Calculated properties

formula; theory; result
Pm-3m ScPt3(100) on F-43m BP(100), fit 2; r²SCAN+rVV10; minimum atom–atom distance between film and substrate 2.17 Å
Pnma nickel monosilicide (001) deposited on R3̄c lanthanum aluminate (011̄2); r²SCAN+rVV10; minimum atom–atom distance between film and substrate 1.66 Å
Im3̄m vanadium(100) deposited on I4₁/amd Mg₂NF(001); r²SCAN+rVV10; "minimum atom–atom distance between film and substrate 1.99 Å; interface dipole 2.25 eV"
P6₃mc magnesium telluride (112̄0) deposited on P4̄m2 Si₃Ge(110) [diamond structure (100)]; r²SCAN+rVV10; "minimum atom–atom distance between film and substrate 2.58 Å; interface dipole 0.524 eV"